First-principles data

formula & symmetry & system & method & remark & result \\
\hline
bixbyite diindium trioxide & - & indium-site silver, charge -1, spin 1/2, on the In site with 6 O at a mean 2.19 Å, about C2 symmetry, nucleus: In with 6 O at 2.15 to 2.19 Å, 3.75 Å from the atom with the most spin, mean of 2 alike & HSE06 & - & quadrupole coupling eQVzz/h of ¹¹⁵In 164 MHz; field-gradient asymmetry η 0.25; net spin on the atom (in its Voronoi cell) 0.001 electrons; net d spin on the atom (in its PAW sphere) 0.001 electrons \\
wurtzite GaN & P63mc & Fe on Ga's site next to Sn on Ga's site, charge 0, spin 2, about Cs symmetry, nucleus: Ga with 4 N at 1.92 to 1.96 Å, 3.26 Å from the atom with the most spin, mean of 2 alike & PBEsol on HSE06 geometries & the isotropic part lacks core polarization & isotropic ⁶⁹Ga hyperfine coupling a 7.50 MHz; axial ⁶⁹Ga hyperfine coupling b (A∥ = a + 2b) 0.74 MHz \\
cubic HfN (hafnium(III) nitride) & Fm-3m & vacancy-assisted magnesium migration, on Hf's site, paired with a vacancy of Hf & RPBE on r²SCAN geometries & not checked against measurements & solute-vacancy binding energy (positive if they attract) 0.02 eV \\
CaNiIn4 & Cmcm & - & r2SCAN & not checked against measurements & share of the projected density of states at the Fermi level (In p orbitals) 58 %; share of the projected density of states at the Fermi level (In d orbitals) 1 % \\
In-Ga-Zn oxide (amorphous, 3:2:1 metal atomic ratio) & - & O atom (neighbours Ga at 1.84 Å (which has 4 O), Ga at 1.88 Å (4 O), Zn at 2.00 Å (5 O)), defect-free, quenched sample 8 & r²SCAN ΔSCF & not checked against measurements; a learned potential made the glass & core-level O 1s binding-energy shift (relative to its element's mean in the defect-free film) 0.28 eV \\
SrZrO$_3$ (perovskite, 8 f.u. cell, 1 Al in place of Zr, 1 F in place of O) & - & lowest arrangement found, stress-free, space group P1, pseudocubic axes a ≤ b ≤ c, single domain at 0 K and fixed strain & PBEsol & the same calculation in r2SCAN+rVV10 missed its lab check; the cell is polar, so this may be a frozen ferroelectric's response & mean static permittivity 35.2; static permittivity along a 33.3; static permittivity along b 32.6; static permittivity along c 39.8 \\
YAG (Y3Al5O12) & Ia-3d & interstitial Li & DD-RSH-CAM & - & distance from the Li atom to its nearest neighbour, O (charge +1) 1.79 Å; distance from the Li atom to its nearest neighbour, O (charge 0) 1.80 Å \\
reaction Ir(C2H4)2(Cp)* → Ir(cyclo[CCHCHCHCH])(C2H4)2* + H* on Ir(111) precovered with 5.6 CO per nm² & - & 1.61 nm² cell & harmonic transition-state theory on optB88-vdW//rev-vdW-DF2 & the same calculation in rev-vdW-DF2 missed its lab check on clean surfaces' barriers; may be too fast, as any rise to the separated fragments isn't counted & log10 of the forward rate constant in s⁻¹ (200 °C) 9.5; log10 of the forward rate constant in s⁻¹ (300 °C) 10.1; log10 of the forward rate constant in s⁻¹ (400 °C) 10.6 \\
SiOₓ (amorphous, x = 1.75, cell formula Si$_{40}$O$_{70}$) & - & reaction Si-O + HBr → Si-Br + H-O of one molecule with one Si-O bond, at one 1.65 Å bond picked for a low transition state, with the attacked Si bonded to 3 O and 1 Si, and the leaving O to 2 Si at an angle of 135° to the bond, at the transition state & r²SCAN+rVV10 & the glass is a bond-switching model & Bader charge of the attacked Si 2.14 e; Bader charge of the leaving O -1.48 e; Bader charge of the molecule's Br -0.63 e; Bader charge of the transferred H 0.64 e \\
Ni(iPr-amd)2 adsorbed on Ni/Si-terminated NiSi(010) (axes b < a < c) & - & iPr-amd: N,N'-diisopropylacetamidinate & rev-vdW-DF2 & the surface itself rearranges & zero-point energy change on adsorption 0.01 eV; net Bader charge on the adsorbate -1.27 e; work function change on adsorption (one adsorbate per 1.73 nm²) -1.62 eV; highest harmonic wavenumber of the adsorbate 3080 cm-1 \\
rutile TiO2 & P42/mnm & Os on Ti's site, net spin 3 μB at charge +1 and 2 μB at charge 0 & DD-r²SCAN & depends on the cell's size; such values missed their lab check & vertical emission energy if radiative (electron capture at charge +1) 0.27 eV; vertical photoionization energy (electron release from charge 0) 1.99 eV \\
amorphous In-Zn oxide (In:Zn = 5:1) & - & O atom (bonded to 4 In; to 3 In without the defect; 3.33 Å from the defect) at an O vacancy holding two H (charge +2; as one H on metal and a hydroxyl; the missing O was bonded to 2 In and 1 Zn; nearest metals Zn at 1.9 Å, In at 2.3 Å, In at 2.5 Å, Zn at 2.7 Å and In at 3.4 Å) & r2SCAN & such values missed their lab check; a learned potential made the glass & quadrupole coupling C_Q of ¹⁷O -2.21 MHz; field-gradient asymmetry η 0.59 \\